Computed values

* the reaction cyclo[CH(SiH3)CHCHCHCH]* → (Cp)* + SiH3* on Si-terminated CoSi2(111): rev-vdW-DF2 (remark: this method missed its lab check) energy barrier for the surface reaction from the adsorbed initial state 1.11 eV, transition-state energy referenced to the vapour-phase reactant 0.32 eV
* loss of one I atom from adsorbed MoOI to the surface, forming MoO* and I*, on Si-terminated MoSi2(112) in the tetragonal phase: RPBE//rev-vdW-DF2 energy barrier for the surface reaction from the adsorbed initial state 0.43 eV
* decomposition of surface-bound CH2CHOH to surface-bound CH2COH and hydrogen adatom on Rh(111): RPBE//rev-vdW-DF2 energy barrier for the surface reaction from the adsorbed initial state 0.38 eV, transition-state energy referenced to the vapour-phase reactant 0.11 eV
* loss of one F atom from adsorbed SiF2 to the surface, forming SiF* and F*, on Si-terminated NiSi2(111): optB88-vdW//rev-vdW-DF2 (remark: the same calculation in rev-vdW-DF2 missed its lab check) energy barrier for the surface reaction from the adsorbed initial state 0.66 eV, transition-state energy referenced to the vapour-phase reactant -0.79 eV
* *Mo(NH)Cl → *Mo(HCl)N on β-Mo2N(001) (Mo/N termination): r2SCAN+rVV10//rev-vdW-DF2 (remark: the same calculation in rev-vdW-DF2 missed its lab check; a lower path, on which other bonds change too, may exist; a much lower path may exist) energy barrier for the surface reaction from the adsorbed initial state 3.38 eV
* *SiClF2 → *SiClF + *F on the Ni/Si-terminated NiSi(111) facet: r2SCAN+rVV10//rev-vdW-DF2 (remark: the same calculation in rev-vdW-DF2 missed its lab check) energy barrier for the surface reaction from the adsorbed initial state 0.65 eV
* the reaction Ru(EtCp)* → Ru* + (EtCp)* on Ru(10-11): r2SCAN+rVV10//rev-vdW-DF2 (remark: the same calculation in rev-vdW-DF2 missed its lab check; an earlier saddle may be higher; only an estimate, as no saddle converged) energy barrier for the surface reaction from the adsorbed initial state 1.24 eV
* loss of one I atom from adsorbed SiF2I to the surface, forming SiF2* and I*, on Si-terminated NbSi2(10-12): optB88-vdW//rev-vdW-DF2 (remark: the same calculation in rev-vdW-DF2 missed its lab check) energy barrier for the surface reaction from the adsorbed initial state 0.13 eV